Compound & Symmetry & Case & Theory & Remark & Result \\
\hline
NH3 adsorbed on Al/Sc-terminated Al3Sc(111) & - & - & rev-vdW-DF2 & - & ΔZPE_ads 0.09 eV; Bader charge on the adsorbate (net) 0.00 e; adsorption-induced work function change at a coverage of one adsorbate per 1.16 nm² -0.66 eV; highest-frequency harmonic mode of the adsorbate 3451 1/cm \\
beta-Si$_{3}$N$_{4}$ & P6$_{3}$/m & Ge–O defect pair (Ge$_{\mathrm{Si}}$–O$_{\mathrm{N}}$), charge 0, spin 1/2, on the N site with 3 Si at a mean 1.73 Å, about Cs symmetry, nucleus: N with 2 Si at 1.72 Å and 1 Ge at 1.84 Å, 1.84 Å from the atom with the most spin & r2SCAN on HSE06 geometries & this charge is never the stable one & e²Qq/h (¹⁴N) -1.92 MHz; net spin within the atom's Voronoi cell 0.139 electrons \\
NF3 adsorbed on amorphous SiO2 with 4.1 Si-CH3 per nm² & - & coverage 0.69 per nm², intact & RPBE-D3//r2SCAN+rVV10 & not checked against measurements; one small patch, and a learned potential made the glass; at best metastable, as a reacted form is lower in r2SCAN+rVV10 & energy of adsorption, negative when adsorption is favorable -0.10 eV \\
3C-SiC & F$\bar{4}$3m & native Si interstitial, 3C polytype, charge +1, spin 1/2, about Cs symmetry, nucleus: Si with 4 C at 1.80 to 1.93 Å and 1 Si at 2.32 Å, 2.32 Å from the atom with the most spin & hybrid DFT (HSE06) & this charge is never the stable one; the state is in doubt & net spin within the atom's Voronoi cell 0.025 electrons; integrated s spin density inside the atomic PAW sphere 0.004 electrons; PAW-sphere p spin population of the atom -0.002 electrons; d-orbital spin population in the atom's PAW sphere 0.011 electrons \\
amorphous InGaZnO$_{4}$ quenched at 3 K/ps & - & O atom (neighbours Ga at 1.86 Å (which has 3 O), Zn at 1.93 Å (4 O), In at 2.15 Å (5 O); 2.1 Å from the defect) at an O vacancy (charge 0; the missing O was bonded to 3 Ga; nearest metals Ga at 1.7 Å, Ga at 1.9 Å, Ga at 2.4 Å, Ga at 2.8 Å and Zn at 3.3 Å) & LAK on r2SCAN geometries & such values missed their lab check; a learned potential made the glass & ¹⁷O NMR quadrupolar coupling parameter C_Q 4.68 MHz; η (EFG) 0.31 \\
AlNi$_{3}$ & Pm$\bar{3}$m & H interstitial defect, energetically preferred site, H with 6 neighboring Ni & DFT (r2SCAN) & run without spin, though r2SCAN would give the crystal moments & smallest ħω of the three localized H modes in a rigid host lattice 108 meV; H LVM energy (middle of 3 modes, fixed host) 108 meV; highest H vibrational frequency ħω in the rigid-lattice approximation 108 meV \\
free-standing (01-11) film of 4 cation layers cut from hexagonal (P-3m1) La2O3 & - & hkl relative to a 3.9 Å × 3.9 Å × 6.1 Å cell, unpassivated & r2SCAN+rVV10 & not checked against measurements & specific surface energy (mean of both faces) 0.93 J m-2; energy relative to the bulk hexagonal (P-3m1) phase 395.6 meV per cation; absolute electrostatic potential energy difference between the vacuum regions on either side of the slab 0.00 eV \\
extra O atom at an interstitial site in an m-ZrO$_{2}$(010) stack between TiN(001) electrodes that already holds 5.5 more O per nm² & - & in m-ZrO$_{2}$, 8.1 Å from the electrode surface plane at interface 1, areal density 9.2×10¹³ cm⁻² & DFT (r2SCAN) & one site in one model & charge state q(E$_{F}$ = E$_{F}$,electrode) -2 e; ΔN$_{Bader}$ of the electrode due to the defect (positive for electrons gained) -0.68; Bader charge of the O atom -1.28 e; closest-neighbor bond length of the O atom, to Zr 2.05 Å \\